[GW (G₀W₀@r2SCAN)] La3SbSe3 (Cc), start: r²SCAN: calculated bandgap = 1.50 eV
[r2SCAN+rVV10] CaAuBi (P4/nmm): calculated bandgap = 0.00 eV
[r2SCAN] Ba3WN4 (Pbca): calculated bandgap = 2.26 eV
[HSE06] Cd2SbO2(PO4) (Cmc21): calculated bandgap = 3.85 eV
[HSE06] half-Heusler TiNiSn (F-43m): calculated bandgap = 0.60 eV
[HSE06] Th2O2NF (R3m): calculated bandgap = 4.54 eV
[DD-r2SCANH] Li2Ca2O3 (R-3m): calculated bandgap = 7.57 eV
[r2SCAN+rVV10] KIr2B2 (I4/mmm): calculated bandgap = 0.00 eV
[r2SCAN] Mg2PtO4 (Cmmm): calculated bandgap = 2.34 eV
[r2SCAN] Na2MgSb4O12 (R-3): calculated bandgap = 3.30 eV
[HSE06] LaLuS3 (Pnma): calculated bandgap = 3.38 eV
[HSE06+D3] tetragonal BiOCl: calculated bandgap = 3.61 eV; vs experimental value: band gap = 3.2 eV (indirect)
[HSE06] BaIn2GeTe6 (I422): calculated bandgap = 1.14 eV
[PBE] BaTh2RhIr2 (Cmcm): calculated bandgap = 0.00 eV
[HSE06] Na3ScBr6 (C2): calculated bandgap = 4.69 eV
[HSE06+D3] TlBi4O4Cl7 (C222_1): calculated bandgap = 2.85 eV